DFT results

We ran r²SCAN on the magnesium cadmium phosphide MgCd2P2 (P-3m1) and found that its theoretical density is 5.020 g/cm^3, its average nearest-neighbor distance is 2.653 Å, its unit cell dimension a is 4.182 Å, its unit cell dimension c is 6.794 Å and its mean P-site bond distance (CN = 7) is 2.738 Å.